linear response in PBEsol run on In1 O1 Ti2 (space group P63/mmc, No. 194) finished: dimensionless e-ph coupling constant = 1.03
r2SCAN, for the best-conducting or the mean polarisation run on Hg1 Li1 Mg4 Si1 (space group P4/mmm, No. 123) (remark: above a zero of ε1 at 1.32 eV that is too damped to count) finished: lowest plasmon energy (best-conducting or mean polarization) = 11.64 eV
DFT-LDA run on C1 La1 Ni1 (space group P42/mmc, No. 131), compare: mixture finished: V_LDA = 16.38 Å3/atom, E_form calculated within the LDA = -0.265 eV/atom
r2SCAN+rVV10 run on Be1 Cd3 Se4 (space group P-43m, No. 215) finished: ρ = 5.47 g/cc, energy above the convex hull of competing phases = 37 meV per atom, atomization energy per atom = 3.07 eV/atom